DFT results

Q: What does optB88-vdW//rev-vdW-DF2 give for the reaction 3/4 WSi2(s) + WOF4(g) → 1/2 SiO2(s) + 7/4 W(s) + SiF4(g) (remark: this method missed its lab check, putting depositions too far uphill)?
A: The ΔEel for the reaction is -4.31 eV, the free energy change of the reaction at 200 °C, 1 bar of each gas is -4.08 eV, the free energy change of the reaction at 300 °C, 1 bar of each gas is -4.05 eV and the free energy change of the reaction at 400 °C, 1 bar of each gas is -4.01 eV.

Task: estimate the r²SCAN+rVV10//rev-vdW-DF2 result for MoSi2(s) formation via MoF5(g) + 13/8 Si2H6(g) → MoSi2(s) + 5/4 SiF4(g) + 39/8 H2(g) (remark: this method missed its lab check, putting depositions too far uphill).
Answer: ΔEel for the reaction -8.11 eV, free energy change of the reaction at 200 °C, 1 bar of each gas -9.55 eV, free energy change of the reaction at 300 °C, 1 bar of each gas -9.82 eV and free energy change of the reaction at 400 °C, 1 bar of each gas -10.09 eV

Task: estimate the optB88-vdW//rev-vdW-DF2 result for the reaction 31 Ni(CH2CHCH2)Cp(g) + 12 SiCl4(g) + 55 H2(g) → Ni31Si12(s) + 31 CpH(g) + 31 CH3CHCH2(g) + 48 HCl(g) (remark: this method missed its lab check, putting depositions too far uphill).
Answer: ΔEel for the reaction -13.05 eV, free energy change of the reaction at 200 °C, 1 bar of each gas -24.07 eV, free energy change of the reaction at 300 °C, 1 bar of each gas -27.42 eV and free energy change of the reaction at 400 °C, 1 bar of each gas -30.51 eV

Q: What does RPBE//rev-vdW-DF2 give for the reaction Ru(MeCp)2(g) + 5 H2(g) → Ru(s) + 6 C2H4(g) (remark: this method missed its lab check, putting depositions too far uphill)?
A: The ΔEel for the reaction is 0.23 eV, the free energy change of the reaction at 200 °C, 1 bar of each gas is -0.16 eV, the free energy change of the reaction at 300 °C, 1 bar of each gas is -0.37 eV and the free energy change of the reaction at 400 °C, 1 bar of each gas is -0.55 eV.

Task: estimate the RPBE//rev-vdW-DF2 result for the reaction 3 Ir(acac)3(g) + 7/2 H2(g) + 5 SiH4(g) → Ir3Si5(s) + 9 CH3CHCH2(g) + 9 CH2CO(g) + 9 H2O(g) (acac: acetylacetonate) (remark: this method missed its lab check, putting depositions too far uphill).
Answer: ΔEel for the reaction -2.59 eV, free energy change of the reaction at 200 °C, 1 bar of each gas -15.82 eV, free energy change of the reaction at 300 °C, 1 bar of each gas -18.65 eV and free energy change of the reaction at 400 °C, 1 bar of each gas -21.43 eV

Q: What does rev-vdW-DF2 give for the reaction MoO2Br2(g) + 3 HCOOH(g) → Mo(s) + 3 CO2(g) + 2 HBr(g) + 2 H2O(g) (remark: this method missed its lab check, putting depositions too far uphill)?
A: The ΔEel for the reaction is 0.68 eV, the free energy change of the reaction at 200 °C, 1 bar of each gas is -1.28 eV, the free energy change of the reaction at 300 °C, 1 bar of each gas is -1.64 eV and the free energy change of the reaction at 400 °C, 1 bar of each gas is -2.00 eV.

Q: What does RPBE//rev-vdW-DF2 give for the reaction IrH(PF3)4(g) + 5/2 [AlCl3]2(g) + 13 H2(g) → IrAl(s) + 4 AlF3(g) + 15 HCl(g) + 4 PH3(g) (remark: this method missed its lab check, putting depositions too far uphill)?
A: The ΔEel for the reaction is 6.64 eV, the free energy change of the reaction at 200 °C, 1 bar of each gas is 0.77 eV, the free energy change of the reaction at 300 °C, 1 bar of each gas is -0.43 eV and the free energy change of the reaction at 400 °C, 1 bar of each gas is -1.59 eV.

Q: What does RPBE//rev-vdW-DF2 give for the reaction 3 Mo(C6H6)2(g) + 2 SiH3Cl(g) → Mo3Si(s) + 6 C6H6(g) + SiCl2(g) + 3 H2(g) (remark: this method missed its lab check, putting depositions too far uphill)?
A: The ΔEel for the reaction is -5.53 eV, the free energy change of the reaction at 200 °C, 1 bar of each gas is -9.04 eV, the free energy change of the reaction at 300 °C, 1 bar of each gas is -9.75 eV and the free energy change of the reaction at 400 °C, 1 bar of each gas is -10.45 eV.

Q: What does r²SCAN+rVV10//rev-vdW-DF2 give for the reaction Ni(acac)2(g) + 2 SiH4(g) → NiSi2(s) + 3 C2H2(g) + 4 CO(g) + 8 H2(g) (acac: acetylacetonate) (remark: this method missed its lab check, putting depositions too far uphill)?
A: The ΔEel for the reaction is 13.17 eV, the free energy change of the reaction at 200 °C, 1 bar of each gas is 3.66 eV, the free energy change of the reaction at 300 °C, 1 bar of each gas is 1.99 eV and the free energy change of the reaction at 400 °C, 1 bar of each gas is 0.31 eV.

Q: What does rev-vdW-DF2 give for the reaction NbI5(g) + Si2Cl6(g) + 11/2 H2(g) → NbSi2(s) + 6 HCl(g) + 5 HI(g) (remark: this method missed its lab check, putting depositions too far uphill)?
A: The ΔEel for the reaction is 6.00 eV, the free energy change of the reaction at 200 °C, 1 bar of each gas is 3.30 eV, the free energy change of the reaction at 300 °C, 1 bar of each gas is 2.78 eV and the free energy change of the reaction at 400 °C, 1 bar of each gas is 2.26 eV.

Task: estimate the r²SCAN+rVV10//rev-vdW-DF2 result for the reaction CoH(PF3)4(g) + 1/2 AlCl3(g) → Co(s) + 1/2 AlCl(g) + 4 PF3(g) + HCl(g) (remark: this method missed its lab check, putting depositions too far uphill).
Answer: ΔEel for the reaction 4.79 eV, free energy change of the reaction at 200 °C, 1 bar of each gas 1.48 eV, free energy change of the reaction at 300 °C, 1 bar of each gas 0.86 eV and free energy change of the reaction at 400 °C, 1 bar of each gas 0.24 eV

Task: estimate the r²SCAN+rVV10//rev-vdW-DF2 result for the reaction Ir(C2H4)2(acac)(g) + 0.05072 (CH3)3CNH2(g) → Ir(s) + 19/23 Hacac(g) + 0.2246 CH3CCH(g) + 2 C2H4(g) + 0.05072 HCN(g) + 8/23 CO(g) (Hacac: acetylacetone (enol), acac: acetylacetonate) (remark: this method missed its lab check, putting depositions too far uphill).
Answer: ΔEel for the reaction 0.87 eV, free energy change of the reaction at 200 °C, 1 bar of each gas -1.19 eV, free energy change of the reaction at 300 °C, 1 bar of each gas -1.58 eV and free energy change of the reaction at 400 °C, 1 bar of each gas -1.96 eV

Task: estimate the r²SCAN+rVV10//rev-vdW-DF2 result for the reaction 6 Al(CH3)3(g) + 1/2 [ScBr3]2(g) → Al3Sc(s) + 3 AlBr(g) + 18 CH3(g) (remark: this method missed its lab check, putting depositions too far uphill).
Answer: ΔEel for the reaction 35.07 eV, free energy change of the reaction at 200 °C, 1 bar of each gas 24.24 eV, free energy change of the reaction at 300 °C, 1 bar of each gas 22.33 eV and free energy change of the reaction at 400 °C, 1 bar of each gas 20.43 eV

Q: What does rev-vdW-DF2 give for the reaction Rh(acac)(CO)2(g) + 1/2 BH3(g) → Rh(s) + 1/2 BH2OC(CH3)(CHC(CH3)(O))(g) + 2 CHCOH(g) + 1/2 CO2(g) (acac: acetylacetonate) (remark: this method missed its lab check, putting depositions too far uphill)?
A: The ΔEel for the reaction is 4.04 eV, the free energy change of the reaction at 200 °C, 1 bar of each gas is 2.77 eV, the free energy change of the reaction at 300 °C, 1 bar of each gas is 2.53 eV and the free energy change of the reaction at 400 °C, 1 bar of each gas is 2.29 eV.

Task: estimate the RPBE//rev-vdW-DF2 result for the reaction Ti(N(CH3)2)4(g) + 2 SiH2Cl2(g) → TiSi2(s) + 4 CH3NCH2(g) + 2 H2(g) + 4 HCl(g) (remark: this method missed its lab check, putting depositions too far uphill).
Answer: ΔEel for the reaction 6.83 eV, free energy change of the reaction at 200 °C, 1 bar of each gas 1.62 eV, free energy change of the reaction at 300 °C, 1 bar of each gas 0.68 eV and free energy change of the reaction at 400 °C, 1 bar of each gas -0.25 eV

Task: estimate the rev-vdW-DF2 result for the reaction TaF5(g) + 5 AlCl3(g) + 5/2 H2(g) → Ta(s) + 5 AlCl2F(g) + 5 HCl(g) (remark: this method missed its lab check, putting depositions too far uphill).
Answer: ΔEel for the reaction 4.10 eV, free energy change of the reaction at 200 °C, 1 bar of each gas 2.82 eV, free energy change of the reaction at 300 °C, 1 bar of each gas 2.55 eV and free energy change of the reaction at 400 °C, 1 bar of each gas 2.28 eV